Calculated properties

Task: estimate the r²SCAN result for an O vacancy close to the interface between SiO2 and 4H-SiC(11-20) (within a-SiO2, 4.9 Å beyond interface 1, first shell of 2 Si) (remark: one site in one model; shallow levels aren't counted).
Answer: equilibrium charge state for E_F = E_VBM of 4H-SiC 2 e and equilibrium charge state at E_F = E_C in 4H-SiC 0.00 e